Calculated properties

crystal & case & theory & remark & result \\
\hline
bond-breaking step that turns adsorbed CCOH into adsorbed CCO plus hydrogen adatom on Al/Ru-terminated RuAl(110) & - & rev-vdW-DF2 & this method missed its lab check & reaction barrier measured from the adsorbed reactant 0.87 eV \\
elementary step HCOOH* → HCOO* + H* on F-covered Mo(321) with 10.8 preadsorbed F atoms per nm² & 1.11 nm² cell & r2SCAN+rVV10//rev-vdW-DF2 & the same calculation in rev-vdW-DF2 missed its lab check on clean surfaces' barriers & reaction barrier measured from the adsorbed reactant 0.73 eV; reverse reaction barrier with respect to separately adsorbed products 1.41 eV; ΔETS relative to the clean surface (gas-phase reference for both) 1.33 eV \\
splitting of adsorbed SiH₂Cl₂ into adsorbed SiHCl₂ and one hydrogen adatom on Si-terminated TaSi₂(101̄2) with silicon predeposited at an areal density of 11.8 atoms/nm² & 1.53 nm² cell & rev-vdW-DF2 & this method missed its lab check on clean surfaces' barriers & reaction barrier measured from the adsorbed reactant 0.73 eV; reverse reaction barrier with respect to separately adsorbed products 1.78 eV; transition-state energy referenced to the vapor-phase reactant 0.24 eV \\
CH₃CH₂OH* → CH₂CH₂OH* + H* on EtCp-precovered Rh(111) (1.9 EtCp/nm²) & 1.57 nm² cell & optB88-vdW//rev-vdW-DF2 & the same calculation in rev-vdW-DF2 missed its lab check on clean surfaces' barriers & reaction barrier measured from the adsorbed reactant 0.85 eV; reverse reaction barrier with respect to separately adsorbed products 0.78 eV \\
HCOOH* → HCOO* + H* on Ru(0001) precovered with 4.9 C₂H₅/nm² & 1.02 nm² cell & optB88-vdW//rev-vdW-DF2 & the same calculation in rev-vdW-DF2 missed its lab check on clean surfaces' barriers; the layer has a lower arrangement that the search missed; the search may have missed a lower arrangement of the layer & reaction barrier measured from the adsorbed reactant 0.27 eV; reverse reaction barrier with respect to separately adsorbed products 1.57 eV; ΔETS relative to the clean surface (gas-phase reference for both) 0.07 eV \\
cleavage of Si₂Cl₆* into SiCl₂SiCl₃* + Cl* on a CoSi₂(111) slab terminated by Si and pre-covered by 0.7 iPr-dad per nm² & 1.49 nm² cell, iPr-dad: 1,4-diisopropyl-1,4-diazabutadiene & r2SCAN+rVV10//rev-vdW-DF2 & the same calculation in rev-vdW-DF2 missed its lab check on clean surfaces' barriers & reaction barrier measured from the adsorbed reactant 1.02 eV; transition-state energy referenced to the vapor-phase reactant 0.33 eV \\
dissociation of adsorbed MoO₂Cl₂ into MoOCl₂* and O* on Si-terminated MoSi₂(112) (tetragonal phase) bearing 4.0 N(CH₃)₂ per nm² & 1.24 nm² cell & r2SCAN+rVV10//rev-vdW-DF2 & the same calculation in rev-vdW-DF2 missed its lab check on clean surfaces' barriers; the surface itself rearranges; it may split as it lands & reaction barrier measured from the adsorbed reactant 0.25 eV \\
reaction Si3H8* → SiH3SiHSiH3* + H* on Si-terminated C54-TiSi2(111) precovered with 3.9 (Cp) per nm² & 1.82 nm² cell & rev-vdW-DF2 & this method missed its lab check on clean surfaces' barriers; it may split as it lands; the layer has a lower arrangement that the search missed; the surface itself rearranges; the layer rearranges into a higher form than its reference, and a lower one may exist; the barrier may be too low, as DFT didn't follow the whole path & reaction barrier measured from the adsorbed reactant 2.09 eV \\
reaction IrO(Cp)* → IrO* + (Cp)* on Ir(100) & - & optB88-vdW//rev-vdW-DF2 & the same calculation in rev-vdW-DF2 missed its lab check; an adsorbate's ring lies on the surface, and has nearly left its metal & reaction barrier measured from the adsorbed reactant 0.28 eV \\
the reaction SiIN(CH3)2* → SiN(CH3)2* + I* on Si-terminated Mo5Si3(110) & - & RPBE//rev-vdW-DF2 & - & reaction barrier measured from the adsorbed reactant 0.11 eV \\
H transfer from adsorbed CH₂CN to the Ni/Si-terminated NiSi(010) surface (unit cell with b < a < c) to give CHCN* and H* & - & RPBE//rev-vdW-DF2 & - & reaction barrier measured from the adsorbed reactant 1.14 eV \\
bond-breaking step that turns adsorbed HfBr₄ into adsorbed HfBr₃ plus bromine adatom on Hf/N-terminated HfN(100) & - & optB88-vdW//rev-vdW-DF2 & the same calculation in rev-vdW-DF2 missed its lab check & reaction barrier measured from the adsorbed reactant 0.94 eV; transition-state energy referenced to the vapor-phase reactant -3.71 eV \\